* polar orthorhombic (Pca21) ZrO2 with Ba on 3.12% of the cation sites and Nb on 6.25% of the cation sites, stress-free, one quasi-random Zr29Nb2BaO64 cell: DFT (LDA) (remark: not checked against measurements) calculated band gap Eg (counting any defect levels) 2.88 eV
* In2O3 (Ia-3), bixbyite-type structure, in shear on (011) along [11-1], other stresses relaxed: DFT-r2SCAN (remark: this method missed its lab check; earlier instabilities weren't tested) ideal shear strength (ISS) taken as the first peak in true stress 12.6 GPa
* gaseous NbF, name: niobium monofluoride: G0W0@ωB97X-D3(BJ)//ωB97X-D3(BJ) (remark: not checked against measurements) ionisation energy of occupied level 7, counted from the highest, degenerate levels grouped 34.4 eV, ionisation energy of occupied level 8, counted from the highest, degenerate levels grouped 38.2 eV, ionisation energy of occupied level 9, counted from the highest, degenerate levels grouped 39.0 eV
* β-Si3N4(0001) with 6.0 NH2 and 6.0 NH per nm², band of the antisymmetric N-H stretch of weakly hydrogen-bonded NH2 bonded to Hf and Si (one mode per cell) at the reacting site before the step N-HfCl3* + N2H4 → N-HfCl2(NHNH2)* + HCl (earlier: HfCl4 binds at N-H and loses Cl as HCl), 1.5 nm² cell: rev-vdW-DF2 bond length averaged over the stretching bonds 1.023 Å
* oxidative addition CuCl(g) + GeH₄(g) → CuH(GeH₃)Cl(g): PBE0-D3(BJ)//ωB97X-D3(BJ) (remark: the same calculation in ωB97M-V missed its lab check on activation energies) activation enthalpy at 298 K relative to the separated reactants on the triplet surface 221.2 kJ/mol
* organosilicate glass (SiCOH) with one methyl group to each Si (modelled as Si22C22O33H66), one Kr atom, at one cell's bottleneck, centred 1.96 Å from the nearest atom of the undisturbed glass, closest contact Kr to H 2.66 Å: rev-vdW-DF2 on r2SCAN+rVV10 geometries (remark: not checked against measurements; the glass is a bond-switching model) activation energy for permeation, from the gas phase to the top of the easiest path through the glass 0.83 eV, diffusion energy barrier ΔE_diff (top of the easiest pathway through the glass, with the lowest-energy site as zero) 0.97 eV
* Si(111), with one OH on each top Si atom, reaction O-H* + AlMe3 → O-AlMe2* + CH4 (first ligand exchange), periodic cell with a 1.15 nm² cross section: r2SCAN+rVV10 (remark: not checked against measurements; includes a rearrangement after desorption) desorption energy E_des of the gaseous product -0.23 eV
* clean (010)-oriented NiSi surface (Pnma convention, b shorter than a and c), N atom (bonded to 2 C and Ta, and to Ni of the surface) of intact adsorbed Ta(NMe2)5, θ = 0.44 nm⁻²: r2SCAN on r2SCAN+rVV10 geometries (remark: the thin slab distorts; the surface is metastable, as it has a lower form; at best metastable, as a reacted form is lower) net Bader charge of the nitrogen atom in the ground state -1.23 e, final-state partial charge on N from Bader analysis, including the charge of the core hole -1.18 e, extra electrons in the adsorbate's Bader volumes with the core hole relative to the ground state (overestimate of charge transfer) 0.54
* wurtzite ZnS with Ca on 33.3% of the cation sites, stress-free, one quasi-random Zn32Ca16S48 cell: HSE06 on r2SCAN+rVV10 geometries (remark: this method missed its lab check) calculated band gap Eg (counting any defect levels) 3.35 eV
* monoclinic HfO₂, Ni at the Hf position, charge state -2, 2 unpaired electrons: DFT-r2SCAN Ni–O distance (4th nearest O atom) 2.17 Å, bond-stretching force constant k between Ni and its 4th closest O atom 0.2 eV/Å², Ni–O distance (5th nearest O atom) 2.26 Å, bond-stretching force constant k between Ni and its 5th closest O atom -1.2 eV/Å², Ni–O distance (6th nearest O atom) 2.29 Å, bond-stretching force constant k between Ni and its 6th closest O atom -1.0 eV/Å²
* monolayer of SnS-type SnSiSe₂ whose upper sublayer holds Si and Se and whose lower sublayer holds Sn and Se, optimized after seeding polar displacements: DFT-PBEsol (remark: not checked against measurements; another form is lower than the polar one) in-plane lattice constant along armchair 4.307 Å, lattice parameter (zigzag) 3.972 Å, vertical centre-to-centre distance between the highest and lowest atoms 2.66 Å, in-plane polar displacement of the cations along the armchair (AC) direction 0.340 Å, 2D polarization (in-plane) 328 pC/m, ΔV (vacuum above minus vacuum below) -0.780 V
* (10-10) surface of AlN with one NH₂ group bonded to each outermost aluminum and one hydrogen atom to each outermost nitrogen, band of the rock of CH3 bonded to Si (mixed with the antisymmetric Si-C stretch of CH3 bonded to Si; the 3rd highest in wavenumber of 3 such; one mode per cell) at the reacting site after the step N-H* + SiMe3(NMe2) → N-SiMe3* + HNMe2, lateral cell size 0.9 nm²: r2SCAN+rVV10 (remark: the product may have lower forms) band composition (share of the assigned motion) 67 %
* HF adsorbed on Si-terminated PtSi(011) (axes b < a < c) carrying 5.7 preadsorbed F per nm², simulation cell of 1.58 nm² in the surface plane: rev-vdW-DF2 (remark: the surface itself rearranges; the layer rearranges into a lower form than its reference) net charge of the adsorbed species by Bader analysis -0.01 e, adsorption-induced work function change -0.09 eV, largest harmonic frequency of the adsorbed species 3719 1/cm
* TiSi₂ (Cmcm, No. 63), interstitial P diffusion, in its equilibrium configuration P kicks out a host Si and occupies its site, at the rate-limiting transition state for 3D diffusion, P coordinated by 5 Si and 4 Ti, host Si displaced off-lattice: DFT-r2SCAN QTAIM atomic charge q(P) -1.74 e, V_Bader(P) 16.8 Å3
* clean InAs(001)-β2(2×4), reaction Zn(C2H5)2(g) → ZnC2H5* + C2H5* (dissociative adsorption) at the two atoms of one dimer (bare As and bare As), the dimer is a top one, 2.96 nm² cell: transition-state theory on rev-vdW-DF2//r2SCAN+rVV10 (remark: r2SCAN+rVV10 missed its lab check on barriers; a lower path may exist) lg(k/s⁻¹), adsorbed state → TS, at 400 °C 2.3, lg(k/s⁻¹), adsorbed state → TS, at 550 °C 4.2, lg(k/s⁻¹), adsorbed state → TS, at 700 °C 5.6
* clean GaN(10-10) surface, surface N atom (bonded to 3 Ga, and to S of the adsorbate; 0.1 Å above the adsorbate-free surface's top heavy atom) beside reacted SF6 (split into F3S (on N), F (on N) and 2 × F (on Ga)), θ = 1.01 nm⁻²: PBEsol ΔSCF on r2SCAN+rVV10 geometries (remark: its lab check passed, but had no case like this; other products may be lower) N 1s BE (vs. E_vac of the adsorbate-free surface, one-point calibration to experiment) 402.65 eV, ΔBE(N 1s) vs. the substrate peak 0.57 eV
* the gas-phase protolysis TaH3Cp2 + CH3SH → TaH3(CH3S)Cp + CpH: ωB97X-D3(BJ) entropy of activation at 298 K with respect to the free reactants (singlet channel, 1 bar standard state) -156.9 J/(mol K), zero-point energy correction to the activation enthalpy from separated reactants (singlet pathway) -6.7 kJ/mol
* a-InGaZnO (In:Ga:Zn = 2:3:1), O atom (neighbours Ga at 1.81 Å (which has 4 O), Ga at 1.86 Å (4 O); 3.0 Å from the defect) at interstitial H (charge -1; as H on metal; nearest metals In at 1.8 Å, Zn at 1.9 Å, Ga at 2.3 Å, In at 2.6 Å and In at 3.5 Å): DFT-r2SCAN (remark: not checked against measurements; a learned potential made the glass; usually not the lowest form at this charge; includes a lasting rearrangement of the glass; without the cell's charged background, about 0.2 eV higher per unit of positive charge; with the core hole its sign may differ) initial-state O 1s core-level shift (CLS) from the mean O binding energy in the defect-free film -0.34 eV, initial-state contribution to the O 1s binding energy shift, referenced to the same atom with no defect present -0.54 eV
* Si vacancy decorated with 3 H atoms near the interface of SiO₂ on Si-strained Si₀.₇₅Ge₀.₂₅(001), located in Si₀.₇₅Ge₀.₂₅, interface 1 at a distance of 3.5 Å: DFT-r2SCAN (remark: one site in one model; the same calculation in HSE06 missed its lab check) Et − Ev (0/-1), Si₀.₇₅Ge₀.₂₅ 0.35 eV
* ordered Mg₀.₁₂₅Zn₀.₈₇₅Se (F-43m, No. 216), Bi at the Mg position, ordered alloy: DFT-r2SCAN Q_Bader(Bi), q = +1 1.10 e
* a-InGaZnO (In:Ga:Zn = 1:4:1), O atom (bonded to 2 Ga and 1 Zn at 1.85 to 1.97 Å), defect-free, melt-quenched sample 6: HSE06 on r2SCAN geometries (remark: such values missed their lab check; a learned potential made the glass) oxygen-17 quadrupolar coupling C_Q 5.08 MHz
* α-cristobalite SiO2(101) with 4.9 single silanols per nm², band of the rock of CH3 bonded to N (mixed with the antisymmetric deformation of CH3 bonded to N; the highest in wavenumber of 3 such; 2 modes per cell) at the reacting site after the step O-Mo(NMe2)3* → O-MoH(NMe2)2* + MeN=CH2 (earlier: Mo(NMe2)4 binds at O-H and loses NMe2 as HNMe2), 1.6 nm² cell: DFT-PBEsol (remark: not checked against measurements; the product may have lower forms) IIR per cell (E ⊥ surface) 6.2 km/mol
* ordered In₀.₂₅Al₀.₇₅P (P-43m, No. 215), Pd at the In position, ordered alloy: DD-RSH-CAM shortest Pd–P separation, defect charge +2 2.35 Å, distance of the Pd atom from the lattice site, charge +2 0.07 Å, shortest Pd–P separation, defect charge +1 2.34 Å, distance of the Pd atom from the lattice site, charge +1 0.17 Å, shortest Pd–P separation, defect charge -1 2.39 Å, distance of the Pd atom from the lattice site, charge -1 0.15 Å
* CH₂C(C)O(a) → CHC(C)O(a) + H(a) on RuAl(110)-Al/Ru: rev-vdW-DF2 (remark: this method missed its lab check) forward barrier Ea,fwd, referenced to the adsorbed reactant 1.18 eV